First-principles data

| compound | space group | theory | heat of formation [eV/atom] |
|---|---|---|---|
| CrP<sub>8</sub>Ta | C2 | PET-OMat-S (machine-learned potential) | -0.3 |